DFT results

PBE+D3(BJ) predicts that rock-salt RbBr [Fm-3m] has a hole mass (harmonic mean over directions) of 1.405 m_e.
DFT-PBE predicts that Ga3Al3P5As [Pmm2] (+1% uniaxial strain along [100], other dimensions held) has a hole mass (harmonic mean over directions) of 0.257 m_e, an energy relative to the unstrained cell of 0.988 meV/atom and a uniaxial stress, positive in tension of 1.487 GPa.
GFN1-xTB (tight binding) predicts that GeSi5N8 [I-4] (-0.8% biaxial strain in the (001) plane) (remark: doubtful) has a hole mass (harmonic mean over directions) of 2.236 m_e.
DFT (LDA) predicts that GaInAlN3 [Imm2] has a hole mass (harmonic mean over directions) of 0.546 m_e.
rVV10 predicts that BN [Fmm2] (+2.4% uniaxial strain along [100], other dimensions held) has a hole mass (harmonic mean over directions) of 0.962 m_e, an energy relative to the unstrained cell of 13.18 meV/atom and a uniaxial stress, positive in tension of 19.30 GPa.
rev-vdW-DF2 predicts that CdSnO2 [Cm, #8] has a hole mass (harmonic mean over directions) of 3.256 m_e.
BLYP predicts that B2AsSb [R3m, #160] (at the lattice parameters of B2PSb) has a hole mass (harmonic mean over directions) of 0.235 m_e.
DFT-PBEsol gives Al2InSc2N5 [C2/m, #12] (+1% biaxial strain parallel to (010)) a hole mass (harmonic mean over directions) of 0.598 m_e, an energy relative to the unstrained cell of 2.791 meV/atom and a mean in-plane stress, positive in tension of 4.528 GPa.